- Au2AlGaSe4 (I-4): rSCAN formation energy from the elements -0.48 eV per atom
- orthorhombic Hf2C (Pnma): r2SCAN meta-GGA volume per atom 16.3 Å^3/atom